{"formula": "TaMoCN", "sg": "Cm", "xc": "PBEsol", "calculated density [g/cm^3]": 12.03, "avg. NN distance rNN [Å]": 2.168, "unit-cell parameter a [Å]": 7.576, "unit-cell parameter b [Å]": 2.918, "c lattice constant [Å]": 5.052, "angle between the a and c axes of the conventional cell [degrees]": 131.5}
{"formula": "ZnZr2", "sg": "I4/mmm", "xc": "LDA", "calculated density [g/cm^3]": 7.265, "avg. NN distance rNN [Å]": 2.885, "unit-cell parameter a [Å]": 3.020, "c lattice constant [Å]": 12.42, "avg. NN distance at the Zn site (12 neighbors) [Å]": 2.930, "expt.": "a = 3.3, c = 11.26 Å (MoSi2 type)"}
{"formula": "Pb3Si5Ge8", "sg": "Pmm2", "xc": "PBE", "calculated density [g/cm^3]": 5.408, "avg. NN distance rNN [Å]": 2.514, "unit-cell parameter a [Å]": 4.129, "unit-cell parameter b [Å]": 8.336, "c lattice constant [Å]": 11.98, "avg. NN distance at the Pb site (4 neighbors) [Å]": 2.709}
{"formula": "InGa3Te4", "sg": "P3m1", "xc": "PBE+D3(BJ)", "calculated density [g/cm^3]": 5.581, "avg. NN distance rNN [Å]": 2.627, "unit-cell parameter a [Å]": 4.123, "c lattice constant [Å]": 16.86, "avg. NN distance at the Te site (3 neighbors) [Å]": 2.726}
{"formula": "Sb2Sn2O7", "sg": "Fd-3m", "xc": "r²SCAN", "calculated density [g/cm^3]": 6.762, "avg. NN distance rNN [Å]": 2.116, "unit-cell parameter a [Å]": 10.52, "avg. NN distance at the Sb site (8 neighbors) [Å]": 2.489}
{"formula": "zinc-blende lead monosulfide", "xc": "PBEsol", "calculated density [g/cm^3]": 5.693, "avg. NN distance rNN [Å]": 2.830, "unit-cell parameter a [Å]": 6.536, "avg. NN distance at the Pb site (4 neighbors) [Å]": 2.830, "expt.": "PbS (cubic, Fm-3m): density 7.5973 g/cm³"}
{"formula": "fluorite-type cobalt disilicide", "sg": "Fm-3m", "case": "ε_biax = -2% in the (001) plane", "xc": "PBEsol", "calculated density [g/cm^3]": 5.173, "avg. NN distance rNN [Å]": 2.290, "d_min(Si–first shell) [Å]": 2.290, "longest center-to-vertex distance in the Si coordination polyhedron [Å]": 2.290, "ε⊥ (normal to the (001) plane) [%]": 2.614, "expt.": "unstrained CoSi2 (cubic, Fm-3m): density 4.95 g/cm³"}
{"formula": "PtCu", "sg": "Cmmm", "case": "under 12 GPa", "xc": "r²SCAN", "calculated density [g/cm^3]": 16.30, "avg. NN distance rNN [Å]": 2.543, "minimum distance from Pt to any other atom [Å]": 2.543, "expt.": "PtCu (rhombohedral mineral, R-3m) at ambient pressure: density 15.63 g/cm³ (calculated from X-ray cell)"}
{"formula": "Sn3MoSe4Te4", "sg": "P3m1", "xc": "rev-vdW-DF2", "calculated density [g/cm^3]": 6.637, "avg. NN distance rNN [Å]": 2.834, "unit-cell parameter a [Å]": 3.768, "c lattice constant [Å]": 26.01, "avg. NN distance at the Sn site (6 neighbors) [Å]": 2.980}
{"formula": "ordered Zn0.5Hg0.5Se0.5Te0.5", "sg": "Pmm2", "xc": "PBE", "calculated density [g/cm^3]": 6.547, "avg. NN distance rNN [Å]": 2.620, "unit-cell parameter a [Å]": 4.354, "unit-cell parameter b [Å]": 4.406, "c lattice constant [Å]": 6.247, "avg. NN distance at the Zn site (4 neighbors) [Å]": 2.606}
{"formula": "CoNiAl", "sg": "P3m1", "xc": "PBE", "calculated density [g/cm^3]": 6.728, "avg. NN distance rNN [Å]": 2.491, "unit-cell parameter a [Å]": 2.634, "c lattice constant [Å]": 5.941, "avg. NN distance at the Ni site (12 neighbors) [Å]": 2.563}
{"formula": "ordered Ga1.5Al0.5AsBi", "sg": "P3m1", "xc": "PBE", "calculated density [g/cm^3]": 5.893, "avg. NN distance rNN [Å]": 2.575, "unit-cell parameter a [Å]": 4.293, "c lattice constant [Å]": 14.19, "avg. NN distance at the Bi site (4 neighbors) [Å]": 2.726}
{"formula": "ReAl6", "sg": "Cmcm", "xc": "PBEsol", "calculated density [g/cm^3]": 5.139, "avg. NN distance rNN [Å]": 2.572, "unit-cell parameter a [Å]": 7.584, "unit-cell parameter b [Å]": 6.576, "c lattice constant [Å]": 9.021, "avg. NN distance at the Re site (10 neighbors) [Å]": 2.608, "expt.": "density 5.1 g/cm³ (X-ray)"}
{"formula": "Ca3Ti2SnO9", "sg": "Cm", "xc": "PBE", "calculated density [g/cm^3]": 3.989, "avg. NN distance rNN [Å]": 1.990, "unit-cell parameter a [Å]": 10.69, "unit-cell parameter b [Å]": 5.393, "c lattice constant [Å]": 7.017, "angle between the a and c axes of the conventional cell [degrees]": 99.79}
{"formula": "ordered HgMn2Se2.5Te0.5", "sg": "P3m1", "xc": "r²SCAN", "calculated density [g/cm^3]": 5.660, "avg. NN distance rNN [Å]": 2.603, "unit-cell parameter a [Å]": 4.311, "c lattice constant [Å]": 20.84, "avg. NN distance at the Mn site (4 neighbors) [Å]": 2.594}
{"formula": "AuScSTe", "sg": "R3m", "xc": "PBE+D3(BJ)", "calculated density [g/cm^3]": 6.424, "avg. NN distance rNN [Å]": 2.511, "unit-cell parameter a [Å]": 4.252, "mean first-shell distance at the Sc site [Å]": 2.381}
{"formula": "HgFeAl4Se8", "sg": "F-43m", "xc": "PBEsol", "calculated density [g/cm^3]": 5.430, "avg. NN distance rNN [Å]": 2.508, "unit-cell parameter a [Å]": 10.68, "avg. NN distance at the Se site (4 neighbors) [Å]": 2.549}
{"formula": "NaMgVO4", "sg": "Cmcm", "xc": "PBEsol", "calculated density [g/cm^3]": 3.233, "avg. NN distance rNN [Å]": 1.825, "unit-cell parameter a [Å]": 5.599, "unit-cell parameter b [Å]": 8.808, "c lattice constant [Å]": 6.758, "avg. NN distance at the Mg site (2 neighbors) [Å]": 2.034}
{"formula": "Zr6GaSn", "sg": "P-6m2", "xc": "PBE", "calculated density [g/cm^3]": 7.056, "avg. NN distance rNN [Å]": 3.082, "unit-cell parameter a [Å]": 6.234, "c lattice constant [Å]": 5.145, "avg. NN distance at the Zr site (12 neighbors) [Å]": 3.131}
{"formula": "Ga2NP", "sg": "P-3m1", "xc": "rev-vdW-DF2", "calculated density [g/cm^3]": 5.745, "avg. NN distance rNN [Å]": 2.303, "unit-cell parameter a [Å]": 3.123, "c lattice constant [Å]": 6.309, "avg. NN distance at the Ga site (3 neighbors) [Å]": 2.198}
{"formula": "Mg3GeO4", "sg": "Cm", "xc": "rev-vdW-DF2", "calculated density [g/cm^3]": 3.208, "avg. NN distance rNN [Å]": 1.936, "unit-cell parameter a [Å]": 5.618, "unit-cell parameter b [Å]": 5.477, "c lattice constant [Å]": 7.217, "angle between the a and c axes of the conventional cell [degrees]": 102.3}
{"formula": "PdMg3", "sg": "Pm-3m", "xc": "PBEsol", "calculated density [g/cm^3]": 4.153, "avg. NN distance rNN [Å]": 2.938, "unit-cell parameter a [Å]": 4.154, "avg. NN distance at the Mg site (12 neighbors) [Å]": 2.938}
{"formula": "TiOS", "sg": "P3m1", "xc": "rev-vdW-DF2", "calculated density [g/cm^3]": 3.488, "avg. NN distance rNN [Å]": 2.132, "unit-cell parameter a [Å]": 3.170, "c lattice constant [Å]": 5.248, "avg. NN distance at the Ti site (6 neighbors) [Å]": 2.206}
{"formula": "SnSiO4", "sg": "P21", "xc": "PBEsol", "calculated density [g/cm^3]": 3.970, "avg. NN distance rNN [Å]": 1.742, "unit-cell parameter a [Å]": 5.332, "unit-cell parameter b [Å]": 4.237, "c lattice constant [Å]": 7.804, "angle between the a and c axes of the conventional cell [degrees]": 90.00}
{"formula": "TiBNP", "sg": "P-6m2", "xc": "rev-vdW-DF2", "calculated density [g/cm^3]": 3.549, "avg. NN distance rNN [Å]": 1.899, "unit-cell parameter a [Å]": 3.290, "c lattice constant [Å]": 5.174, "avg. NN distance at the Ti site (3 neighbors) [Å]": 1.899}
{"formula": "ordered In0.75Al0.25P", "sg": "R3m", "xc": "PBEsol", "calculated density [g/cm^3]": 4.269, "avg. NN distance rNN [Å]": 2.472, "unit-cell parameter a [Å]": 4.083, "c lattice constant [Å]": 40.03, "mean first-shell distance at the P site [Å]": 2.498}
{"formula": "NbAg", "sg": "Pmma", "xc": "r²SCAN", "calculated density [g/cm^3]": 9.603, "avg. NN distance rNN [Å]": 2.754, "unit-cell parameter a [Å]": 4.751, "unit-cell parameter b [Å]": 2.754, "c lattice constant [Å]": 5.306, "avg. NN distance at the Ag site (12 neighbors) [Å]": 2.914}
{"formula": "Tl2Ga2SeTe3", "sg": "Pma2", "xc": "PBEsol", "calculated density [g/cm^3]": 7.354, "avg. NN distance rNN [Å]": 2.772, "unit-cell parameter a [Å]": 6.663, "unit-cell parameter b [Å]": 8.286, "c lattice constant [Å]": 8.260}
{"formula": "zinc-blende ZnSe", "sg": "F-43m", "xc": "PBE", "calculated density [g/cm^3]": 5.091, "avg. NN distance rNN [Å]": 2.482, "unit-cell parameter a [Å]": 5.732, "avg. NN distance at the Se site (4 neighbors) [Å]": 2.482, "expt.": "density 5.262 g/cm³ (cubic, single crystal, 298 K), a = 5.671 Å (cubic)"}
{"formula": "AlBN2", "sg": "R3m", "xc": "r²SCAN", "calculated density [g/cm^3]": 3.332, "avg. NN distance rNN [Å]": 1.642, "unit-cell parameter a [Å]": 2.852, "c lattice constant [Å]": 13.97, "avg. NN distance at the Al site (4 neighbors) [Å]": 1.819}
{"formula": "Hg2BeTe3", "sg": "P3m1", "xc": "PBEsol", "calculated density [g/cm^3]": 7.241, "avg. NN distance rNN [Å]": 2.624, "unit-cell parameter a [Å]": 4.390, "c lattice constant [Å]": 10.89, "avg. NN distance at the Be site (4 neighbors) [Å]": 2.564}
{"formula": "chalcopyrite copper indium disulfide", "sg": "I-42d", "xc": "PBEsol", "calculated density [g/cm^3]": 4.851, "avg. NN distance rNN [Å]": 2.333, "unit-cell parameter a [Å]": 5.483, "c lattice constant [Å]": 11.05, "avg. NN distance at the In site (4 neighbors) [Å]": 2.488, "expt.": "density 4.78 g/cm³ (roquesite, calculated from cell, X-ray cell), a = 5.528, c = 11.08 Å (chalcopyrite, 298 K)"}